ωB97M(2)//PBE0-D3(BJ) run on the gas-phase reaction Ti2Cl8 → 2 TiCl4 (remark: not checked against measurements) finished: ΔH_diss(298 K) = 11.1 kJ mol⁻¹